Calculated properties

DFT-r2SCAN gives rhombohedral ZnGeO3 (R32, no. 155) a theoretical density of 6.324 g/cc, an average nearest-neighbor distance of 1.920 Å, a lattice constant a of 5.043 Å, a c lattice constant of 13.31 Å and an average nearest-neighbor distance at the 6-coordinate Ge site of 1.917 Å.